Calculated properties

compound  space group  functional  result
Ti2VPt9  P4/mmm  r2SCAN + SOC  orbital moments (spins along c, Ti) -0.016 μB; orbital moments (spins along c, V) 0.019 μB; orbital moments (spins along a, Ti) -0.010 μB
Ir<sub>2</sub>RhNi<sub>2</sub>  C2/m, monoclinic  r2SCAN + SOC  orbital moments (spins along b, Ni) 0.015 μB; orbital moments (spins along b, Rh) 0.012 μB; orbital moments (spins along [1 0 0.04], Ni) 0.017 μB; orbital moments (spins along [1 0 0.04], Rh) 0.009 μB
Ni<sub>8</sub>Co<sub>4</sub>Fe  C2/m, monoclinic  r2SCAN + SOC  orbital moments (spins along [−0.07 0 1], Fe) 0.050 μB; orbital moments (spins along [1 0 0.11], Fe) 0.051 μB
FeCuAgO<sub>4</sub>  C2/m, monoclinic  r2SCAN + SOC  orbital moments (spins along [0.93 0 1], Fe) 0.004 μB; orbital moments (spins along b, Fe) 0.021 μB